DFT results

KSi2N3 (P21/c) was studied in r²SCAN, where its mean electron effective mass equals 0.52 m_e. CrMnTlCl$_{6}$ (F-43m) was studied in r2SCAN+U+rVV10, where its mean electron effective mass equals 0.65 m_e.